Calculations on the $\mathrm{Cr_{Ti}}$ defect in titanium monosilicide in No. 62 with optB86b-vdW on r2SCAN geometries yield a magnetic moment of Cr of 1.42 μB.